DFT results

r2SCAN+rVV10 gives the reaction Si-O + HF → Si-F + H-O of one molecule with one Si-O bond in Na2Si2O5 in non-crystalline form (at one 1.58 Å bond picked for a low product, with the attacked Si bonded to 4 O, and the leaving O to 1 Si and 3 Na at angles of 98°, 104° and 114° to the bond) (remark: this method missed its lab check on reaction energies; a learned potential made the glass; other bonds change too; the search is unsure in glasses with a metal; the molecule splits at another bond first; the attacked bond doesn't fully break) a Gibbs energy of reaction ΔrG (25 °C, all partial pressures 1 bar) of -0.94 eV, a Gibbs energy of reaction ΔrG (400 °C, all partial pressures 1 bar) of -0.35 eV and a Gibbs energy of reaction ΔrG (900 °C, all partial pressures 1 bar) of 0.42 eV. r2SCAN+rVV10 predicts that the reaction W-O + H2S → W-SH + H-O of one molecule with one W-O bond in WO3 in non-crystalline form (at one 1.7 Å bond picked for a low transition state, with the attacked W bonded to 4 O, and the leaving O to 1 W) (remark: this method missed its lab check on reaction energies; a learned potential made the glass; other bonds change too; its cells are open ones, with large voids; the search is unsure in glasses with a metal; the attacked bond doesn't fully break) has a Gibbs energy of reaction ΔrG (25 °C, all partial pressures 1 bar) of -0.43 eV, a Gibbs energy of reaction ΔrG (400 °C, all partial pressures 1 bar) of 0.21 eV and a Gibbs energy of reaction ΔrG (900 °C, all partial pressures 1 bar) of 1.01 eV.